formula & space group & method & remark & formation energy [eV/atom] \\
\hline
Pb2Zn3Se3Te2 & R3m & vdW-DF3-opt2 & doubtful: it includes the strain energy of another functional's geometry & -0.37 \\
orthorhombic ordered GaAs$_{0.8}$Sb$_{0.2}$ & Imm2 & LDA & doubtful: it includes the strain energy of another functional's geometry & -0.27 \\
cubic Ca2 Pd1 Pt1 & Fm$\bar{3}$m & PBEsol & - & -0.73 \\
InGaBi2 & I-42d & LDA & - & 0.01 \\
orthorhombic Pb4 S1 Se1 Te2 & Pmm2 & r2SCAN & - & -0.57 \\
monoclinic Al1 As2 Ga3 N2 & Cm & PBEsol & - & -0.23 \\
tetragonal Au1 Bi1 O1 Se1 & P4/nmm & SCAN & doubtful: it includes the strain energy of another functional's geometry & -0.49 \\
monoclinic In1 S2 Sb1 Se1 & P2$_{1}$/m & SCAN+rVV10 & - & -0.40 \\
PtPd2In & P4/mmm & r2SCAN & - & -0.47 \\
K2NaBr3 & Immm & rev-vdW-DF2 & doubtful: it includes the strain energy of another functional's geometry & -1.90 \\
Hf6PtAl2 & P-62m & vdW-DF3-opt2 & - & -0.47 \\
orthorhombic ordered ZrIn$_{0.5}$Al$_{0.5}$ & Cmmm & HSE06 & doubtful: it includes the strain energy of another functional's geometry & -0.43 \\
HfPd5 & Cmmm & mBEEF & - & -0.68 \\
La2Zn2AsP & C2/m & PET-OMat-S (machine-learned potential) & - & -0.86 \\
orthorhombic ordered Sr$_{0.5}$Ca$_{0.5}$Ag & Amm2 & PET-OMat-S (machine-learned potential) & - & -0.33 \\
orthorhombic Al1 B2 Ga1 Sb4 & Amm2 & HSE06 & - & 0.20 \\